Calculated properties

Within derived from AMSET without the carriers' screening of phonons (r²SCAN's bands fitted to HSE06's, with spin-orbit coupling), and from the phonons' Boltzmann equation (r²SCAN), kesterite Cu2ZnGeS4 in I-4 is found to have a peak figure of merit with holes at 600 K for the lattice scaled from 300 K of 0.37.
hexagonal hafnium dibromide in P63/mmc (temperature: 300) was studied in derived from AMSET without the carriers' screening of phonons (r²SCAN's bands fitted to HSE06's, with spin-orbit coupling), and from the phonons' Boltzmann equation (r²SCAN+rVV10), where its peak figure of merit with holes at 600 K for the lattice scaled from 300 K equals 0.22.
tetragonal Hg2GeTe4 in I-4 (temperature: 300) was studied in derived from AMSET without the carriers' screening of phonons (r²SCAN's bands fitted to HSE06's, with spin-orbit coupling), and from the phonons' Boltzmann equation (r²SCAN+rVV10), where its peak figure of merit with holes at 600 K for the lattice scaled from 300 K equals 0.78.
stannite ZnAg2SiSe4 in I-42m (temperature: 300) was studied in derived from AMSET without the carriers' screening of phonons (r²SCAN's bands fitted to HSE06's, with spin-orbit coupling), and from the phonons' Boltzmann equation (r²SCAN), where its peak figure of merit with holes at 600 K for the lattice scaled from 300 K equals 0.95.
Within derived from AMSET without the carriers' screening of phonons (r²SCAN's bands fitted to HSE06's, with spin-orbit coupling), and from the phonons' Boltzmann equation (r²SCAN+rVV10), monoclinic AlCdCuTe3 in Cm is found to have a peak figure of merit with holes at 600 K for the lattice scaled from 300 K of 0.25.
tetragonal AlGa3Au3CuTe8 in P-4 (temperature: 600, bands: hse06, carriers: holes, doping: 19) was studied in derived from AMSET without the carriers' screening of phonons (r²SCAN's bands fitted to HSE06's, with spin-orbit coupling), and from the phonons' Boltzmann equation (r²SCAN+rVV10), where its peak figure of merit with holes at 600 K for the lattice scaled from 300 K equals 2.41.
Within derived from AMSET without the carriers' screening of phonons (r²SCAN's bands fitted to HSE06's, with spin-orbit coupling), and from the phonons' Boltzmann equation (r²SCAN+rVV10), tetragonal AlHg2AgTe4 in I-42m (temperature: 600, bands: hse06, carriers: holes, doping: 19) is found to have a peak figure of merit with holes at 600 K for the lattice scaled from 300 K of 1.19.
Within derived from AMSET without the carriers' screening of phonons (r²SCAN's bands fitted to HSE06's, with spin-orbit coupling), and from the phonons' Boltzmann equation (r²SCAN+rVV10), trigonal InGeTe3 in P-31m is found to have a peak figure of merit with holes at 600 K for the lattice scaled from 300 K of 0.52.